Computed values

According to MS2, ordered Al$_{0.5}$Ga$_{0.5}$P (No. 115) has a ΔE$_{mix}$ vs. F$\bar{4}$3m AlP and F$\bar{4}$3m GaP of 0.619 meV/atom.

According to GFN1-xTB (tight binding), AlGa3P4 (P-43m) has a ΔE$_{mix}$ vs. F$\bar{4}$3m AlP and F$\bar{4}$3m GaP of -34.49 meV/atom.

According to revPBE+D3, ordered Al$_{0.75}$Ga$_{0.25}$P (No. 215) (remark: doubtful: it includes the strain energy of another functional's geometry) has a ΔE$_{mix}$ vs. F$\bar{4}$3m AlP and F$\bar{4}$3m GaP of 1.271 meV/atom.